First-principles data

When TlOH·H2O (Pc) is calculated with rev-vdW-DF2, the magnetic moment is 0.00 Bohr magnetons per atom.
We ran r2SCAN on CrSi2-type niobium digermanide and found that its magnetic moment is 0.00 Bohr magnetons per atom.
We ran HSE06 on cesium silver oxide (Cs3AgO) (P63/mmc) and found that its magnetic moment is 0.00 Bohr magnetons per atom.
When tin fluoride (SnF3) (Fm-3m) is calculated with r2SCAN, the magnetic moment is 0.00 Bohr magnetons per atom.